Calculated properties

adsorbate-free Ru(0001), surface Ru atom (bonded to 9 Ru, and to Si of the adsorbate; 0.1 Å below the adsorbate-free surface's top heavy atom) beside reacted Si2Cl6 (split into ClSi (on Ru), 3 × Cl (on Ru) and Cl2Si (on Ru)), at a coverage of 0.99/nm² | r²SCAN on r²SCAN+rVV10 geometries (remark: other products may be lower) | Bader charge of Ru (ground state) -0.31 e | Bader charge of Ru (with the core hole, counting its charge) -0.58 e